Crystal  Symmetry  Method  Kurtz–Perry effective second-harmonic generation coefficient dKP [pm/V]  max. d_SHG (all polarizations parallel) [pm/V]  Miller's ratio [pm/V]
InSbSe  Pm  r2SCAN meta-GGA  18.3  27.0  0.058
hexagonal barium oxychloride  P63mc, hexagonal  r2SCAN meta-GGA  0.22  0.54  0.028
monoclinic lanthanum yttrium oxide  C2, monoclinic  r2SCAN meta-GGA  0.42  0.71  0.017
CdZn4Te5  P3m1  r2SCAN meta-GGA  30.1  66.6  0.104
orthorhombic Sc3SbO7  C2221, orthorhombic  r2SCAN meta-GGA  0.04  0.05  0.001
InGaS3  P61  r2SCAN meta-GGA  4.96  10.6  0.057
wurtzite beryllium selenide  -  r2SCAN meta-GGA  2.35  5.53  0.025
monoclinic LiAlAs2O7  C2, monoclinic  r2SCAN meta-GGA  1.21  1.94  0.136
LBO (LiB3O5)  Pna21  r2SCAN meta-GGA  0.66  0.98  0.172
rhombohedral KCd(NO2)3  R3, rhombohedral  r2SCAN meta-GGA  4.96  7.63  0.981
pyrargyrite silver thioantimonite  -  r2SCAN meta-GGA  16.3  39.4  0.049
orthorhombic Cd3BeO4  Pmn21, orthorhombic  r2SCAN meta-GGA  16.4  24.9  0.268